Computed values

Within HSE06, the (100) surface of La2Ni3Si2 [C2/m] (9.5 Å film) is found to have an electronic density of states near the Fermi level (within about 0.2 eV) of 0.487 states/eV per atom.